DFT results

Compound  Symmetry  Theory  Cell volume per atom [Å³ per atom]
BaF₃Li  Pm3̄m, No. 221  GGA-PBEsol  13